Calculated properties

The Au_Si–Al_Si complex in diamond cubic silicon (charge -1, spin 1/2, about Cs symmetry, nucleus: Si with 4 Si at 2.35 to 2.37 Å, 2.36 Å from the atom with the most spin, mean of 2 alike) was studied in HSE06 hybrid DFT (remark: the isotropic part lacks core polarization), where its A_iso(²⁹Si) equals -14.8 MHz and its anisotropic HF interaction constant b for ²⁹Si (defined by A∥ = a + 2b) equals -3.89 MHz.